Within rev-vdW-DF2, the band of the umbrella of CH3 bonded to Si (3 modes per cell) at the reacting site after the step Ge-H* + SiMe3(NMe2) → Ge-SiMe3* + HNMe2 on Ge(100)-(2×1):H with one H bonded to each Ge of every dimer (1.3 nm² cell) (remark: the product may have lower forms) is found to have a harmonic wavenumber (intensity-weighted mean) of 1227 cm-1. A gain peak (mostly the symmetric N-H stretch of weakly hydrogen-bonded NH2 bonded to Al) in the infrared difference spectrum (after less before, reacting groups only, field normal to the surface, 20 cm-1 line width) of the step N-H* + HfCl4 → N-HfCl3* + HCl on saturated AlN(10-10) with one Al–NH2 bond per topmost Al and one N–H bond per topmost N (0.9 nm² cell) was studied in r2SCAN+rVV10 (remark: noisy force constants; the product may have lower forms), where its harmonic wavenumber equals 3477 cm-1. C at an interstitial site in Si-I (charge 0, C2v symmetry, local vibrational mode: the 2nd highest of 2, mainly a stretch of Si-C) was studied in HSE06 at r2SCAN's lattice, where its harmonic wavenumber (64-site cell, one k-point) equals 958 cm-1. The band of the O-H stretch of hydrogen-bonded OH bonded to Si (one mode per cell) at the reacting site after the step O-H* + InMe3 → O-InMe2* + CH4 on α-cristobalite SiO2(101) with 4.9 single silanols per nm² (1.6 nm² cell) was studied in r2SCAN+rVV10 (remark: such values missed their lab check in r2SCAN+rVV10; the product may have lower forms), where its harmonic wavenumber equals 3516 cm-1 and its harmonic wavenumber with D in place of H equals 2564 cm-1. Within HSE06 at r2SCAN's lattice, a complex of C on the Al site and Ga on the Al site in corundum (Al2O3) (charge +1, C1 symmetry, local vibrational mode: the highest of 3) (remark: its lab check passed, but had no case like this) is found to have a harmonic wavenumber of 1450 cm-1. Within ωB97X-D3(BJ), gaseous YOF⁻ (doublet, anion of: fluorooxoyttrium) is found to have a harmonic wavenumber (mode 1 of 3 in ascending order) of 178 cm-1, a harmonic wavenumber (mode 2 of 3 in ascending order) of 471 cm-1 and a harmonic wavenumber (mode 3 of 3 in ascending order) of 792 cm-1. Within rev-vdW-DF2, the band of the scissor of NH2 bonded to Si (6 modes per cell) at the reacting site before the step N-MoF5* + N2H4 → N-MoF4(NHNH2)* + HF (earlier: MoF6 binds at N-H and loses F as HF; one surface proton had also moved) on β-phase Si3N4 (0001) surface with areal densities of 6.0 NH2/nm² and 6.0 NH/nm² (1.5 nm² cell) (remark: such values missed their lab check in r2SCAN+rVV10) is found to have a harmonic wavenumber (intensity-weighted mean) of 1501 cm-1. Within PBEsol at r2SCAN's lattice, B on C's site next to interstitial C in 4H-SiC (space group P63mc) (4H polytype, charge -1, Cs symmetry, local vibrational mode: the 3rd highest of 3 found about its light atoms, in a phonon gap) (remark: its lab check passed, but had no case like this) is found to have a harmonic wavenumber of 635 cm-1. A complex of C on the O site and C on the O site in bixbyite In2O3 (space group Ia-3) (charge +4, C1 symmetry, local vibrational mode: the 2nd highest of 6 found about its light atoms) was studied in PBEsol at r2SCAN's lattice (remark: its lab check passed, but had no case like this; further local modes may be missing), where its harmonic wavenumber equals 1198 cm-1. Within ωB97X-D3(BJ), gaseous SnClBr2⁺ (singlet, cation of: dibromochlorotin) is found to have a harmonic wavenumber (mode 1 of 6 in ascending order) of 73 cm-1, a harmonic wavenumber (mode 2 of 6 in ascending order) of 95 cm-1, a harmonic wavenumber (mode 3 of 6 in ascending order) of 95 cm-1, a harmonic wavenumber (mode 4 of 6 in ascending order) of 277 cm-1, a harmonic wavenumber (mode 5 of 6 in ascending order) of 353 cm-1 and a harmonic wavenumber (mode 6 of 6 in ascending order) of 458 cm-1. gaseous SbClBr⁺ (singlet, cation of: bromochloroantimony) was studied in ωB97X-D3(BJ), where its harmonic wavenumber (mode 1 of 3 in ascending order) equals 128 cm-1, its harmonic wavenumber (mode 2 of 3 in ascending order) equals 323 cm-1 and its harmonic wavenumber (mode 3 of 3 in ascending order) equals 449 cm-1. gaseous Re(O)H⁺ (doublet, cation of: hydridooxorhenium) was studied in ωB97X-D3(BJ) (remark: a ground state's spin is unsure), where its harmonic wavenumber (mode 1 of 3 in ascending order) equals 699 cm-1, its harmonic wavenumber (mode 2 of 3 in ascending order) equals 1223 cm-1 and its harmonic wavenumber (mode 3 of 3 in ascending order) equals 2224 cm-1. Within ωB97X-D3(BJ), gaseous ClOF⁻ (doublet, anion of: fluorooxochlorine) is found to have a harmonic wavenumber (mode 1 of 4 in ascending order) of 152 cm-1, a harmonic wavenumber (mode 2 of 4 in ascending order) of 154 cm-1, a harmonic wavenumber (mode 3 of 4 in ascending order) of 277 cm-1 and a harmonic wavenumber (mode 4 of 4 in ascending order) of 764 cm-1. Within ωB97X-D3(BJ), gaseous FCO⁻ (singlet, much stretched, anion of: fluoroformyl radical) is found to have a harmonic wavenumber (mode 1 of 3 in ascending order) of 201 cm-1, a harmonic wavenumber (mode 2 of 3 in ascending order) of 484 cm-1 and a harmonic wavenumber (mode 3 of 3 in ascending order) of 1973 cm-1. gaseous ZrCl2⁺ (doublet, cation of: zirconium dichloride) was studied in ωB97X-D3(BJ), where its harmonic wavenumber (mode 1 of 3 in ascending order) equals 92 cm-1, its harmonic wavenumber (mode 2 of 3 in ascending order) equals 462 cm-1 and its harmonic wavenumber (mode 3 of 3 in ascending order) equals 482 cm-1. Within GGA-PBEsol, the band of the rock of CH3 bonded to C (mixed with the C-C stretch of CH3 bonded to C; the lower in wavenumber of 2 such; one mode per cell) at the reacting site after the step EtSH → SEt* + H* (EtSH dissociates at a bond to H) on adsorbate-free Mo(110) (1.1 nm² cell) (remark: such values missed their lab check in r2SCAN+rVV10; the product may have lower forms) is found to have a harmonic wavenumber of 936 cm-1. Within HSE06 at r2SCAN's lattice, a complex of Cu on the Zn site and H at an interstitial site in wurtzite ZnO (charge +1, Cs symmetry, local vibrational mode: the 3rd highest of 4, a bend or wag of H across its bond to O) is found to have a harmonic wavenumber of 676 cm-1. gaseous SnClBr2 (name: dibromochlorotin) was studied in ωB97X-D3(BJ), where its harmonic wavenumber (mode 1 of 6 in ascending order) equals 68 cm-1, its harmonic wavenumber (mode 2 of 6 in ascending order) equals 86 cm-1, its harmonic wavenumber (mode 3 of 6 in ascending order) equals 102 cm-1, its harmonic wavenumber (mode 4 of 6 in ascending order) equals 253 cm-1, its harmonic wavenumber (mode 5 of 6 in ascending order) equals 281 cm-1 and its harmonic wavenumber (mode 6 of 6 in ascending order) equals 379 cm-1. Within RPBE at r2SCAN's lattice, a complex of Sn on the Ge site and H at an interstitial site in zinc-blende Si0.5Ge0.5 (space group F-43m) (an ordered alloy, charge -1, C3v symmetry, local vibrational mode: the 3rd highest of 4, mostly of atoms other than the defect's H, degenerate) (remark: the cell may be too small) is found to have a harmonic wavenumber (64-site cell, one k-point) of 422 cm-1. Within RPBE at r2SCAN's lattice, a complex of Sn on the Ga site and an O self-interstitial in InGaZnO4 (space group P2/m) (Ga and Zn ordered in rows, charge -1, Cs symmetry, local vibrational mode: the 2nd highest of 2 found about its light atoms, mainly a stretch of Sn-O) (remark: its lab check passed, but had no case like this; further local modes may be missing) is found to have a harmonic wavenumber of 704 cm-1. Within PBEsol at r2SCAN's lattice, a complex of Si on the Ga site and H at an interstitial site in zinc-blende GaAs (charge 0, C3v symmetry, local vibrational mode: the 2nd highest of 3, a bend or wag of H across its bond to Si, 2-fold degenerate) is found to have a harmonic wavenumber (64-site cell, one k-point) of 831 cm-1. The band of the Ga-O stretch of OH bonded to Ga (mixed with the torsion of OH bonded to Ga; motion of the slab's own bonds; 10 modes per cell) on GaN(0001) slab with its topmost Ga atoms present as 75% Ga–OH and 25% Ga–H2O (1.0 nm² cell) was studied in r2SCAN+rVV10 (remark: the slab has an unscreened polarization field), where its harmonic wavenumber (intensity-weighted mean) equals 600 cm-1 and its harmonic wavenumber with D in place of H equals 561 cm-1. gaseous PCl2 (name: phosphorus dichloride) was studied in ωB97X-D3(BJ), where its harmonic wavenumber (mode 1 of 3 in ascending order) equals 215 cm-1, its harmonic wavenumber (mode 2 of 3 in ascending order) equals 539 cm-1 and its harmonic wavenumber (mode 3 of 3 in ascending order) equals 551 cm-1. Within ωB97X-D3(BJ), gaseous NH2I⁻ (doublet, in loosely held pieces, anion of: iodoamine) is found to have a harmonic wavenumber (mode 1 of 6 in ascending order) of 103 cm-1, a harmonic wavenumber (mode 2 of 6 in ascending order) of 148 cm-1, a harmonic wavenumber (mode 3 of 6 in ascending order) of 347 cm-1, a harmonic wavenumber (mode 4 of 6 in ascending order) of 1566 cm-1, a harmonic wavenumber (mode 5 of 6 in ascending order) of 3363 cm-1 and a harmonic wavenumber (mode 6 of 6 in ascending order) of 3452 cm-1.